Calculated properties

ScHf2Cu9 in C2/m, Pd substituting for Cu (site 3 of 3), 1 in 27 | PBEsol | N(E) within ~0.4 eV of E_F: 0.795 states/eV per atom